Computed values

C8H4As2 (P21/c) (at 4.5 GPa) was studied in rVV10, where its theoretical band-gap energy equals 0.00 eV. LuZrNO2 (I212121) (at 8 GPa) was studied in mBJ, where its theoretical band-gap energy equals 3.26 eV. KLi3H4Se4 (No. 3) was studied in MS2, where its theoretical band-gap energy equals 3.22 eV. Li2RaGeSe4 (No. 121) (-1.6% uniaxial deformation along [100]) was studied in DD-r2SCANH, where its theoretical band-gap energy equals 2.94 eV. Measurements on GeSe (Pnma) find a band gap of 1.08 eV (indirect). GeSe (No. 216) was studied in HSEsol, where its theoretical band-gap energy equals 0.00 eV. In experiments on unstrained AgGaP2Se6 (β, trigonal), the band gap is 1.91 eV. AgGaP2Se6 (P-31c) (-1% biaxial strain in the (0001) plane) was studied in r2SCANh, where its theoretical band-gap energy equals 1.53 eV. CaInAlSe4 (I-4) (+1% biaxial strain in the (100) plane) was studied in GLLB-SC, where its theoretical band-gap energy equals 4.19 eV. Within SCAN, HfCl4 (No. 13) (-2% (001) biaxial strain) is found to have a theoretical band-gap energy of 4.25 eV. Within DFT (PBEsol), PuOs2Sn2 (I4/mmm) is found to have a theoretical band-gap energy of 0.00 eV. Within OFR2, CoAu2In2 (No. 156) is found to have a theoretical band-gap energy of 0.00 eV. Within hybrid DFT (HSE06), ScTi3N4 (No. 194) is found to have a theoretical band-gap energy of 0.00 eV. IrCo2RuSi4 (No. 47) (external pressure of 5 GPa) was studied in DFT (PBEsol), where its theoretical band-gap energy equals 0.00 eV.